DFT results

formula	space group	method	remark	result
ScPtGe	Pnma	DFT (r2SCAN)	metallic, and in good metals electrons carry most of the heat	electronic thermal conductivity by Wiedemann Franz at 300 K 23 W/(m K); bulk over shear modulus 2.78; longitudinal sound speed 4.68 km/s; transverse sound speed 2.31 km/s; mean sound speed 2.59 km/s; Debye temperature 298 K; minimum lattice thermal conductivity 0.77 W/(m K)
AgBiO2 (silver bismuth oxide)	P2_1/m	r2SCAN+rVV10	-	hole mass (along b) 0.94 m_e; hole mass (at 3° from the normal to the bc plane) 1.2 m_e; hole mass (at 3° from c) 4.2 m_e
V3WMn2 intermetallic	P4/mmm	DFT (r2SCAN)	-	formation energy -0.15 eV per atom
Al5Sb3Se3	Pmm2	r2SCAN+rVV10	-	distance to the next valence band 0.56 eV
CsTmCoS3 (cesium thulium cobalt sulfide)	Cmcm	r2SCAN+rVV10 shifted to the HSE06 gap	4f levels left out	calculated onset above band gap 0.05 eV; onset of direct absorption at 10 per μm 2.79 eV; direct absorption at 589 nm 0.00 per μm; efficiency of an ideal solar cell 0.5 μm thick by direct absorption 11.2 %
MnMo2Se4S2	Cc	r2SCAN+rVV10	-	mean electron effective mass 3.20 electron masses
C12H8MnN10	P-1	r2SCAN+rVV10	-	mean spins with what they induce (Mn) 5 μB
Sr2CaScSe4 (strontium calcium scandium selenide)	P2/m	r2SCAN+rVV10	-	mean Bader charge (Sr) 1.44 e; mean Bader charge (Ca) 1.46 e; mean Bader charge (Sc) 1.69 e; mean Bader charge (Se) -1.51 e